DFT results

Formula, Theory, Result
C2/c Ba2ZnO3(001) on P21/c La2Si2O7(001), r2SCAN+rVV10, work of separation 1.08 J/m²; shortest distance across 2.12 Å; interface dipole -0.821 eV
"F-43m CdSe (110)/P3221 SiO2 (10-10), lattice match 3", r2SCAN+rVV10 with HSE06 band edges, valence offset (film less substrate) 3.23 eV; conduction offset (film less substrate) -3.25 eV